First-principles data

According to r2SCAN meta-GGA, the magnesium iridium oxide Mg3IrO6 [R-3, rhombohedral] (calculated at 600 K) has a κL along a of 3.0 W m-1 K-1, a b-axis lattice thermal conductivity of 3.0 W m-1 K-1 and a lattice thermal conductivity κl in the c direction of 2.7 W m-1 K-1. According to r2SCAN meta-GGA, SrSbAsO6 [P312, trigonal] (calculated at 600 K) has a κL along a of 5.6 W m-1 K-1, a b-axis lattice thermal conductivity of 5.6 W m-1 K-1 and a lattice thermal conductivity κl in the c direction of 2.6 W m-1 K-1. According to r2SCAN meta-GGA, rhodium oxyhydroxide (RhO(OH)) [Pmn21, orthorhombic] (calculated at 600 K) has a κL along a of 57 W m-1 K-1, a b-axis lattice thermal conductivity of 34 W m-1 K-1 and a lattice thermal conductivity κl in the c direction of 29 W m-1 K-1. At the r2SCAN meta-GGA level, La6MgGe2S14 [P3] (at 300 K) shows a phonon thermal conductivity of 2.1 W m-1 K-1, a κ_lat without phonon-isotope scattering of 2.1 W m-1 K-1, a phonon thermal conductivity κph in grains of size 100 nm of 1.3 W m-1 K-1, a lattice thermal diffusivity αL of 1.3 mm²/s, a CV of 1.60 MJ/(m³ K) and a heat-capacity-weighted anharmonic linewidth (% of frequency) of 1.9. According to r2SCAN meta-GGA, the scandium tin niobium oxide ScSnNbO6 [P42nm, tetragonal] (calculated at 600 K) has a phonon thermal conductivity of 5.8 W m-1 K-1, a κ_lat without phonon-isotope scattering of 5.8 W m-1 K-1, a phonon thermal conductivity κph in grains of size 100 nm of 4.5 W m-1 K-1, a lattice thermal diffusivity αL of 1.8 mm²/s, a CV of 3.20 MJ/(m³ K) and a heat-capacity-weighted anharmonic linewidth (% of frequency) of 4.4. At the r2SCAN+U level, MnMgGe2O6 [C2/c, monoclinic] (calculated at 600 K) shows a κL along a of 3.6 W m-1 K-1, a b-axis lattice thermal conductivity of 3.5 W m-1 K-1 and a lattice thermal conductivity κl in the c direction of 5.0 W m-1 K-1. According to r2SCAN meta-GGA, tetragonal copper cadmium germanium selenide (calculated at 300 K) has a κL along a of 4.2 W m-1 K-1, a b-axis lattice thermal conductivity of 4.2 W m-1 K-1 and a lattice thermal conductivity κl in the c direction of 3.6 W m-1 K-1. According to r2SCAN+rVV10, MgGa2Te4 [I-4] (at 600 K) has a phonon thermal conductivity of 2.0 W m-1 K-1, a κ_lat without phonon-isotope scattering of 2.0 W m-1 K-1, a phonon thermal conductivity κph in grains of size 100 nm of 1.4 W m-1 K-1, a lattice thermal diffusivity αL of 1.5 mm²/s, a CV of 1.28 MJ/(m³ K) and a heat-capacity-weighted anharmonic linewidth (% of frequency) of 2.3. At the r2SCAN meta-GGA level, the barium ytterbium iridium oxide Ba2YbIrO6 [Fm-3m, cubic] (calculated at 600 K) shows a phonon thermal conductivity of 3.2 W m-1 K-1, a κ_lat without phonon-isotope scattering of 3.2 W m-1 K-1, a phonon thermal conductivity κph in grains of size 100 nm of 2.7 W m-1 K-1, a lattice thermal diffusivity αL of 1.1 mm²/s, a CV of 2.75 MJ/(m³ K) and a heat-capacity-weighted anharmonic linewidth (% of frequency) of 3.5. According to r2SCAN meta-GGA, zinc titanium nitride (ZnTiN2) [I-42d, tetragonal] (calculated at 600 K) has a phonon thermal conductivity of 13 W m-1 K-1, a κ_lat without phonon-isotope scattering of 13 W m-1 K-1, a phonon thermal conductivity κph in grains of size 100 nm of 7.1 W m-1 K-1, a lattice thermal diffusivity αL of 4.0 mm²/s, a CV of 3.17 MJ/(m³ K) and a heat-capacity-weighted anharmonic linewidth (% of frequency) of 2.5. According to r2SCAN meta-GGA, the cerium hafnium oxide CeHf3O8 [P-1, triclinic] (calculated at 600 K) has a phonon thermal conductivity of 2.1 W m-1 K-1, a κ_lat without phonon-isotope scattering of 2.1 W m-1 K-1, a phonon thermal conductivity κph in grains of size 100 nm of 1.9 W m-1 K-1, a lattice thermal diffusivity αL of 0.66 mm²/s, a CV of 3.16 MJ/(m³ K) and a heat-capacity-weighted anharmonic linewidth (% of frequency) of 6.2. According to r2SCAN meta-GGA, the samarium uranium sulfide Sm2US5 [Pnma, orthorhombic] (calculated at 300 K) has a κL along a of 2.0 W m-1 K-1, a b-axis lattice thermal conductivity of 2.5 W m-1 K-1 and a lattice thermal conductivity κl in the c direction of 2.3 W m-1 K-1. According to r2SCAN+rVV10, the barium lanthanum sulfide BaLa2S4 [I-42d, tetragonal] (calculated at 600 K) has a phonon thermal conductivity of 1.1 W m-1 K-1, a κ_lat without phonon-isotope scattering of 1.1 W m-1 K-1, a phonon thermal conductivity κph in grains of size 100 nm of 0.90 W m-1 K-1, a lattice thermal diffusivity αL of 0.66 mm²/s, a CV of 1.61 MJ/(m³ K) and a heat-capacity-weighted anharmonic linewidth (% of frequency) of 5.0. According to r2SCAN meta-GGA, GaSi3C3N [Pm, monoclinic] (calculated at 600 K) has a phonon thermal conductivity of 58 W m-1 K-1, a κ_lat without phonon-isotope scattering of 60 W m-1 K-1, a phonon thermal conductivity κph in grains of size 100 nm of 25 W m-1 K-1, a lattice thermal diffusivity αL of 17 mm²/s, a CV of 3.34 MJ/(m³ K) and a heat-capacity-weighted anharmonic linewidth (% of frequency) of 0.54. According to r2SCAN meta-GGA, Y3O8Se2Cl [Pnma, orthorhombic] (calculated at 300 K) has a κL along a of 1.8 W m-1 K-1, a b-axis lattice thermal conductivity of 1.5 W m-1 K-1 and a lattice thermal conductivity κl in the c direction of 1.7 W m-1 K-1. At the r2SCAN+U level, MnF2 [Pbcn] (at 300 K) shows a κL along a of 4.0 W m-1 K-1, a b-axis lattice thermal conductivity of 3.9 W m-1 K-1 and a lattice thermal conductivity κl in the c direction of 4.7 W m-1 K-1. As measured, MnF2 (P42/mnm) has a thermal conductivity of 7.7 W/(m K) (single crystal, along a, 300 K).